DFT results

- Ca3AuN in Pm-3m, (100) surface: the study of adsorption in HSE06+D4 (starting from r²SCAN's structures) adsorption energy of H by HSE06+D4 -0.76 eV, adsorption energy of N by HSE06+D4 -0.42 eV, adsorption energy of H less that of N by HSE06+D4 -0.34 eV
- CrFeSr2O5 (010) surface in Pmc2_1: the study of adsorption in HSE06+D4 (starting from r²SCAN's structures) adsorption energy of H by HSE06+D4 -1.02 eV
- PdSe2O6 (0001) surface in P-3, slab: large: the study of adsorption in HSE06+D4 (starting from r²SCAN+rVV10's structures) adsorption energy of H by HSE06+D4 -1.05 eV
- ScPt2In2 in Pmmn, (101) surface: the study of adsorption in HSE06+D4 (starting from r²SCAN's structures) adsorption energy of H by HSE06+D4 -0.60 eV, adsorption energy of S by HSE06+D4 -2.03 eV, adsorption energy of H less that of S by HSE06+D4 1.43 eV
- MnP-type platinum monosilicide (011) surface: the study of adsorption in HSE06+D4 (starting from r²SCAN's structures) adsorption energy of H by HSE06+D4 -0.93 eV, adsorption energy of CO by HSE06+D4 -0.77 eV, adsorption energy of H less that of CO by HSE06+D4 -0.16 eV
- Cu47PdGe6 (001) surface in P1: the study of adsorption in HSE06+D4 (starting from r²SCAN's structures) (remark: on one of two sides that nearly tie) adsorption energy of H by HSE06+D4 0.25 eV, adsorption energy of H less that of CO by HSE06+D4 1.01 eV
- Cu6Ge in R-3, (0001) surface: the study of adsorption in HSE06+D4 (starting from r²SCAN's structures) adsorption energy of H by HSE06+D4 -0.52 eV, adsorption energy of S by HSE06+D4 -1.43 eV, adsorption energy of H less that of S by HSE06+D4 0.91 eV
- Hg2Os2Zr3 (001) surface in I4/mmm: the study of adsorption in HSE06+D4 (starting from r²SCAN's structures) adsorption energy of H by HSE06+D4 0.50 eV
- TaNbC2 in P4/nmm, (001) surface: the study of adsorption in HSE06+D4 (starting from r²SCAN's structures) adsorption energy of H by HSE06+D4 0.09 eV
- magnesium indate (MgIn2O4) in Imma, (110) face, slab: large: the study of adsorption in HSE06+D4 (starting from r²SCAN's structures) (remark: at this coverage) adsorption energy of H by HSE06+D4 0.07 eV
- tantalum digermanide (TaGe2) in P6_222, (0001) face: the study of adsorption in HSE06+D4 (starting from r²SCAN's structures) adsorption energy of H by HSE06+D4 -0.30 eV, adsorption energy of Cl by HSE06+D4 -1.85 eV, adsorption energy of H less that of Cl by HSE06+D4 1.55 eV
- AlTi2Si3 (001) surface in Amm2: the study of adsorption in HSE06+D4 (starting from r²SCAN's structures) (remark: on one of two sides that nearly tie) adsorption energy of H by HSE06+D4 0.16 eV, adsorption energy of N by HSE06+D4 -0.81 eV, adsorption energy of H less that of N by HSE06+D4 0.98 eV